Simulation summary

*COOH → *CO2 + *H on t-WSi2(112) (tetragonal phase, Si-terminated) was studied in rev-vdW-DF2 (remark: not checked against measurements), where its reaction energy with each species adsorbed separately equals -0.87 eV.
gaseous CrO2I2 (name: diiododioxochromium) was studied in B2GP-PLYP-D3(BJ)//ωB97X-D3(BJ) (remark: not checked against measurements; the double hybrid and the other functionals disagree; spin-contaminated; probably a little low, as the bonds to iodine come out too short), where its vertical electron affinity equals 1.33 eV and its anion VDE equals 1.11 eV.
the gas-phase reaction SnMe(NMe2)3 → SnMe(NMe2)2 + NMe2 was studied in PBE0-D3(BJ) (remark: not checked against measurements), where its BDE_298 equals 228.5 kJ/mol and its reaction entropy at 298 K and 1 bar equals 198 J/(mol K).
polar orthorhombic (Pca21) ZrO2 with Ga on 6.25% of the cation sites and compensating vacancies on 1.56% of the O sites ((001) film at 0% biaxial strain, one quasi-random Zr30Ga2O63 cell, single domain, axis 1 the long one and 3 along the polarization as counted from fluorite) was studied in r2SCAN meta-GGA (remark: not checked against measurements), where its out-of-plane d33,f of a substrate-clamped film equals -2.97 pm/V.
a silicon dangling bond with two O back-bonds and one Si back-bond near the SiO2/Si(001) interface (model no. 2) (0.9 Å into the amorphous SiO2 from interface 1, total charge 0, reaction: Si-H + HCl → Si-Cl + H2) was studied in HISS (remark: one path at one site in one model; not checked against measurements), where its forward activation energy equals 1.70 eV, its reverse activation energy equals 1.58 eV and its ΔE_rxn equals 0.11 eV.
Co on Pt(110) in pseudomorphic registry was studied in DFT (PBEsol) (remark: the same calculation in r2SCAN+rVV10 missed its lab check on wetting; two layers have merged into one denser, buckled layer; a layer relaxed to another structure in this method), where its incremental formation energy per atom of layer 3 vs. unstrained bulk metal equals -0.39 eV.
An In atom (bonded to 5 O; 3.50 Å from the defect) at an O vacancy holding two H (charge +2; as one H on metal and a hydroxyl; the missing O was bonded to 1 In and 2 Ga; nearest metals Ga at 1.8 Å, In at 2.1 Å, Ga at 2.2 Å, In at 3.3 Å and Ga at 3.6 Å) in amorphous In-Ga-O with In:Ga = 1:2 was studied in LAK on r2SCAN geometries (remark: such values missed their lab check, which had only other elements; a learned potential made the glass; the structure isn't a minimum in HSE06), where its quadrupole coupling constant C_Q of ¹¹⁵In equals -155 MHz.
ring-opening reaction of cyclo[CCCHCHCHCH]* to adsorbed CCHCHCHCHC over Ru(0001) was studied in r2SCAN+rVV10//rev-vdW-DF2 (remark: the same calculation in rev-vdW-DF2 missed its lab check), where its activation energy (Ea) relative to the adsorbed reactant state equals 0.81 eV.